With r2SCAN meta-GGA, we obtain for PtSO₄ in Pccm, orthorhombic an E_form of -1.0 eV/atom. With HSE06 hybrid DFT, we obtain for ThAl4C4 in P-3m1 a theoretical minimum vertical gap between the valence and conduction bands of 0.97 eV and a theoretical band gap with SOC of 0.33 eV. Calculations on Al₃₆Fe₁₇ in P4/mmm, tetragonal (no spin) with r2SCAN meta-GGA yield a mean atomic volume of 13 Å3/atom. Calculations on Ti6ON2 in P-31m with HSE06 hybrid DFT yield a theoretical bandgap energy of 0.0 eV. With r²SCAN+rVV10, we obtain for VTiO₄ in Pmma, orthorhombic (remark: the magnetic order is undecided) a maximum local magnetic moment of 0.84 μB, a magnetisation μ0M of 0.18 T and an energy of the lowest non-ferromagnetic order relative to the ferromagnetic state of 0.0 meV per magnetic atom. With PBE0, we obtain for Y₂BaGeO₃N₂ in Fmmm, orthorhombic a total magnetic moment per atom of 0.0 μ_B/atom. Calculations on BeBaH₄ in Pnma, orthorhombic with r2SCAN meta-GGA yield a density ρ of 3.32 g/cc, an E_hull (compound itself excluded from the hull) of -116 meV per atom and an atomization energy per atom of 3.06 eV/atom. Calculations on the He interstitial in Hf₉N₁₀ in P1̄, triclinic with r2SCAN meta-GGA yield a He binding energy (one added atom) of -0.73 eV, a relaxation volume of one He interstitial of 1.5 Å3 and a change in total magnetic moment of the cell on adding one He atom of 0.00 μB. Calculations on BeCoSi in Pnma, orthorhombic with r2SCAN meta-GGA yield a theoretical bandgap energy of 0.0 eV. With r2SCAN meta-GGA, we obtain for Ga₂BeGeN₄ in Pmn2₁, orthorhombic a total magnetic moment per atom of 0.0 μ_B/atom. Calculations on Ru₄BaP₃ in P4/mmm, tetragonal with r2SCAN meta-GGA yield a density ρ of 7.49 g/cc, an E_hull (compound itself excluded from the hull) of 82 meV per atom, an atomization energy per atom of 5.44 eV/atom and a N(EF) of 0.67 per eV per atom. Calculations on the (0001) face of Pd₂MnBa₂ in P3̄m1, trigonal with r²SCAN+rVV10 yield a surface energy per unit area of 0.3 J m⁻². Calculations on Cu2MgSiSe3S in Pmn21 with r²SCAN+rVV10 yield a bulk elastic modulus of 71 GPa. With r2SCAN meta-GGA, we obtain for NaBC6 in P-6 a theoretical bandgap energy of 0.0 eV. Calculations on WZr₁₅O₉N₁₆ in R3, rhombohedral with DFT (PBEsol) yield a shear modulus of 94 GPa and a modulus of elasticity of 245 GPa. Calculations on the (321) surface of Ti2FeCo3Si2 in Pn-3m with r2SCAN meta-GGA yield a surface energy per unit area of 2.7 J m⁻².